Simulation summary

Task: estimate the r2SCAN meta-GGA result for AmCm3Zr4O14 in R-3m.
Answer: formation energy -3.63 eV/atom

Task: estimate the r2SCAN meta-GGA result for CrO6PtSn in P42nm, tetragonal.
Answer: formation energy -1.52 eV/atom

Task: estimate the r2SCAN meta-GGA result for Ni4P2Ta in P42/mnm, tetragonal.
Answer: formation energy -0.60 eV/atom

Q: What does r2SCAN meta-GGA give for CSY4 in P2/m, monoclinic?
A: The formation energy is -0.97 eV/atom.